DFT results

According to r2SCAN ΔSCF, the complex formed by F substituting for S and Se substituting for S (F_S–Se_S) in 2H-moly disulfide (2H polytype, at the measured lattice, charge +1, atom: Mo with 1 F at 2.21 Å, 4 S at 2.38 to 2.39 Å and 1 Se at 2.51 Å, 2.2 Å from the defect) (remark: such values missed their lab check, which had only other elements) has a Mo 3d core-level shift relative to the perfect crystal of 0.61 eV, a Mo 3d BE shift due to initial-state effects, relative to the perfect lattice of 0.69 eV and a final-state contribution to the Mo 3d core-level shift relative to the perfect crystal of -0.08 eV.

At the PBEsol ΔSCF on r2SCAN geometries level, the Mo interstitial (Mo_i) in hexagonal gallium mononitride (charge +4, atom: Mo with 5 N at 1.75 to 2.26 Å and 5 Ga at 2.44 to 2.63 Å, part of the defect) (remark: such values missed their lab check, which had only other elements; less sure, as charge may have moved towards the hole) shows a Mo 3d core-level binding energy shift relative to substitutional Mo on the Ga site in charge state +3 of -0.92 eV.